r2SCAN+rVV10//rev-vdW-DF2 gives the reaction H2O* + F* → HF* + OH* on Pt(111) (remark: the same calculation in rev-vdW-DF2 missed its lab check; a lower minimum lies just before the saddle; the saddle is mainly another motion than the bond's breaking; the top lies below the separated reactants or products) an activation energy relative to the separately adsorbed reactants of -0.09 eV. rev-vdW-DF2 predicts that NH2* + O* → NH* + OH* on ScSi(010) (axes c < a < b) with mixed Sc/Si termination (remark: this method missed its lab check) has an activation energy relative to the separately adsorbed reactants of 1.14 eV. RPBE//rev-vdW-DF2 predicts that the reaction Ru(EtCp)2* + O* → Ru(cyclo[C(CH2CH3)CCHCHCH])(EtCp)* + OH* on Ru(10-15) precovered with 5.9 O per nm² (1.69 nm² cell) (remark: the layer rearranges into a higher form than its reference, and a lower one may exist; an adsorbate's ring lies on the surface, and has nearly left its metal; an adsorbed state may be short-lived; the search may have missed a lower arrangement of the layer) has an activation energy relative to the separately adsorbed reactants of 2.19 eV. rev-vdW-DF2 predicts that the reaction AlI3* + CuCl* → AlClI3* + Cu* on Al/Cu-terminated θ-CuAl2(101) (remark: this method missed its lab check; the path's real top is probably higher; only an estimate, as no saddle converged; further bonds break past the saddle; the top lies below the separated reactants or products) has an activation energy relative to the separately adsorbed reactants of 0.40 eV. RPBE//rev-vdW-DF2 gives the reaction Rh(CH2CHCHCH2)(Cp)* + H* → Rh(CH2CHCHCH2)* + CpH* on Rh(211) precovered with 11.2 H per nm² (supercell area of 1.78 nm²) (remark: the barrier may be too low, as DFT didn't follow the whole path; DFT didn't follow the whole path) an activation energy relative to the separately adsorbed reactants of 0.61 eV. optB88-vdW//rev-vdW-DF2 predicts that the reaction Mo(CH2CHCH2)Cp(CO)2* + O* → Mo(cyclo[CCHCHCHCH])(CH2CHCH2)(CO)2* + OH* on Mo(110) precovered with 4.6 O per nm² (supercell area of 1.75 nm²) (remark: the same calculation in rev-vdW-DF2 missed its lab check on clean surfaces' barriers; the barrier may be too high, as the path starts above the reactants' lowest state) has an activation energy relative to the separately adsorbed reactants of 2.31 eV. optB88-vdW//rev-vdW-DF2 predicts that NH3* + F* → NH2* + HF* on the Si-terminated (021) surface of ZrSi2, indexed with axes c < a < b (remark: the same calculation in rev-vdW-DF2 missed its lab check) has an activation energy relative to the separately adsorbed reactants of 1.07 eV. optB88-vdW//rev-vdW-DF2 predicts that the reaction CCCH2O* + O* → CCCHO* + OH* on Ir(100) (remark: the same calculation in rev-vdW-DF2 missed its lab check) has an activation energy relative to the separately adsorbed reactants of 1.22 eV.